Simulation summary

SevenNet-0 (machine-learned potential) predicts that OsRh4 [C2/m] has an incompressibility of 262 GPa.